Computed values

vitreous GeSe2, one HF molecule by transition-state theory on r²SCAN on r²SCAN+rVV10 geometries (remark: not checked against measurements; a learned potential made the glass; may hold only below about 10^4 Pa; uncertain by an order of magnitude or more; a real film may be far more permeable; in some cells a lower path may be missing, or what the saddle joins is unconfirmed, or the top is approximate, as no saddle converged) -> log10 P (P in mol m⁻¹ s⁻¹ Pa⁻¹, dilute gas, 25 °C, median of 5 cells) -17.1
tetragonal hafnium(IV) silicate (space group I41/amd), substitutional Ti impurity at the Hf site, charge -1, spin 1/2, about D2d symmetry, nucleus: Ti with 8 O at 2.12 to 2.27 Å, part of the defect and with the most spin by HSE06 (remark: transition-metal guests' couplings missed their lab check; much of the isotropic part may be the PAW potential's error; the orbital term is left out, and may be large) -> ⁴⁷Ti Fermi contact term a_iso 46.6 MHz
uncharged 180° wall between polar domains in SnS-structured monolayer SiSe, wall seeded at an upper-metal atomic row, 2 walls per 10 cells by LDA (remark: not checked against measurements; the walls overlap; the wall may be at a saddle, and functionals differ widely) -> maximum polar displacement between domain walls normalized to the single-domain value 0.88
zinc-blende gallium monoarsenide, Pt at an interstitial site, total magnetic moment 1 μB for q = +1 and 0 μB for q = 0 by HISS (remark: such values missed their lab check) -> ΔE_rel at q = +1, initial geometry q = 0 0.26 eV, S (q = +1, from the q = 0 geometry) 24, effective phonon frequency ħΩ for charge state +1 in the +1/0 configuration coordinate diagram 11 meV, ΔE_rel at q = 0, initial geometry q = +1 0.34 eV, S (q = 0, from the q = +1 geometry) 32, effective phonon frequency ħΩ for charge state 0 in the +1/0 configuration coordinate diagram 11 meV
amorphous ternary oxide containing indium and zinc in a mole ratio of 5 to 1, O atom (bonded to 2 In and 1 Zn; 3.25 Å from the defect) at interstitial H (charge -1; as H on metal; nearest metals In at 1.8 Å, In at 2.3 Å, In at 2.4 Å, In at 3.6 Å and In at 3.7 Å) by HSE06 on r²SCAN geometries (remark: such values missed their lab check; a learned potential made the glass; usually not the lowest form at this charge; includes a lasting rearrangement of the glass) -> ¹⁷O quadrupolar coupling constant C_Q 3.92 MHz
4H-carborundum, complex formed by a substitutional Mg impurity at the Si site and a substitutional Mg impurity at the Si site, Si h site and Si k site, spin polarization 3 μB at q=-1, 2 μB at q=-2, metastable atomic arrangement at q=-2 by DD-r²SCAN (remark: the spin is unsure; the pair isn't bound at some charges) -> mass-weighted displacement ΔQ between charge states -1 and -2 0.81 amu^½ Å, maximum atomic displacement between charge states -1 and -2 0.09 Å
the reaction C2H4* → CH2CH* + H* on Rh(100) by rev-vdW-DF2 -> r(C···H) of the scissile bond in the transition structure 1.56 Å, magnitude of the imaginary vibrational wavenumber at the saddle point, slab kept rigid 851 cm-1, Bader charge on the adsorbate in the transition state (net) -0.24 e, ZPE correction to the forward barrier -0.17 eV
Be/Ge co-doped rocksalt GaN with 4.17% Be and 4.17% Ge on the cation sites, unstressed, disorder represented by a single Ga44Be2Ge2N48 quasirandom cell by HSE06 on r²SCAN+rVV10 geometries (remark: the same calculation in r2SCAN+rVV10 missed its lab check) -> ΔE vs. wurtzite (B4) 947.7 meV per formula unit
SiO2 on Si0.75Ge0.25(001) strained to Si, Si dangling bond (backed by two Si and one Ge, a model of the Pb1 centre) near the interface, 1.0 Å into the Si0.75Ge0.25 from interface 1, total charge 0, reaction: Si-H → H in one of that atom's back bonds by RPBE (remark: one path at one site in one model; the same calculation in HSE06 missed its lab check) -> forward activation energy 1.80 eV, activation energy of the reverse reaction 0.03 eV, ΔE_rxn 1.77 eV
adsorbate-free Ge(001)-(2×1), reaction P (second layer) + Ge (top layer) → P (top layer) + Ge (second layer) (direct exchange between the top two layers; the two bonded atoms swap places directly, with no adatom or vacancy to help), lateral cell area of 2.56 nm² by HSE06-D3(BJ)//r²SCAN+rVV10 (remark: not checked against measurements; the reference surface relaxed to a lower form) -> reaction energy -0.10 eV, ΔEr to the product at the lowest-energy site found -0.18 eV
first transition state in the aqueous cleavage of the Si-Si bond of SiHF2-SiH3 (a cluster model of silicon) by acid hydrolysis with H3O⁺, 3 further explicit waters, etchant at 1 mol/L, associative path; at this point: Si-O forms and H transfer by ωB97M-V/SMD//B3LYP-D4 -> Si-Si Wiberg bond order (bond to the leaving group) 0.93, central Si atomic charge (IAO) 1.31 e, IAO partial charge of the leaving silicon atom 0.31 e, Wiberg bond order (WBO) of the forming silicon–oxygen bond 0.37
monoclinic HfO2 (space group P21/c), Mg on Hf's site next to S on O's site, charge +2, at a 3-fold site of O, C1 symmetry, local vibrational mode: the 2nd highest of 2, mainly a stretch of O-S by r²SCAN (remark: its lab check passed, but had no case like this; may lie within the host's longitudinal optical band) -> harmonic frequency ω 835 cm-1, vibrational frequency in the harmonic approximation with the defect's sulfur-32 replaced by sulfur-34 829 cm-1